{"compound": "Ag2S3Ti", "space_group": "Cc, no. 9", "method": "HSE06", "average distance from Ti to its 4 nearest neighbors [Å]": 2.280}